formula	symmetry	system	method	remark	ionization potential (IP) [eV]
Cs3GeSe3	C2/c	(111) surface	r2SCAN+rVV10	-	2.91
Sb3O7F	Cmmm	(110) surface	DFT (r2SCAN)	-	8.19
ordered Ge0.25Si0.75O2	P3221	(10-10) surface	DFT (r2SCAN)	-	8.05
Li2HgHfF8	I-4	(110) surface	DFT (r2SCAN)	-	8.80
BaMg2Ga2N4	P4/m	(110) surface	DFT (r2SCAN)	-	2.28
BaV3O8	P21/m	(10-1) surface	r2SCAN+U	-	6.27
KTbPdO3	C2/m	(001) surface	DFT (r2SCAN)	4f levels left out	2.28
NiAl2O4	Imma	(110) surface	r2SCAN+U	-	5.90
In2BiSe	P-3m1	(11-20) surface	r2SCAN+rVV10	-	4.65
LiZn2AlSe4	I-42m	(102) surface	DFT (r2SCAN)	-	6.02
Cd3Zn2TeSe4	Imm2	(100) surface	r2SCAN+rVV10	-	5.89
MnSbS3	C2/m	(001) surface	r2SCAN+rVV10	-	6.03